At the r²SCAN's bands with HSE06's correction to the gap (with spin-orbit coupling) level, CaSiSr in Pnma (temperature: 900, doping: 20) shows a calculated band gap with spin-orbit coupling, negative for an overlap of 0.85 eV.